First-principles data

Compound	Space group	Case	Method	Remark	Mean electron effective mass [electron masses]
Mo3Te2Se4	Cm	-	TPSS	doubtful	0.58
ScIn2N3	P-3m1	-	HSE06	-	0.18
Y2CI2	P-3m1	ultrathin sheet, N = 3 layers	optB86b-vdW	-	0.31
CsKSr2STe2	Cm	-	PBEsol	-	0.27
ZrF4	Ccce	ultrathin sheet, N = 2 layers	r2SCAN+D3(BJ)	-	2.50
AgAs2	P21/c	-	HISS+SOC	-	0.22
HfTeH2	R3m	-	r2SCAN	-	0.29
RhSbO4	P21/c	-	BLYP	-	0.99
SbNO	Cc	-	HSE06	-	0.47
Pb4O2SBr2	C2/m	-	r2SCAN+rVV10	-	0.27
Zn7S3Se4	Imm2	-	PBEsol	-	0.12
MgI2	P3m1	ultrathin sheet, layer number N = 1	PBEsol+D3(BJ)	-	0.84
Cs2HfBr5I	I4mm	-	LDA	doubtful	1.39
Ba2Sr4Te5S	P-1	-	PBEsol	doubtful	0.36
ZnCdGe2P2As2	C2	-	PBEsol	-	0.04
Cs4SrCaMg2Bi4	I-42m	-	HSE06	-	0.13